Computed values

1. Pb₃SnTe₄ (Pm3̄m, no. 221): SG4 formation energy -0.33 eV per atom
2. Ga₂Zn₂O₅ (R3m, no. 160), (101̄0) in-plane biaxial strain of +1.5%: mBEEF calculated smallest direct gap 1.706 eV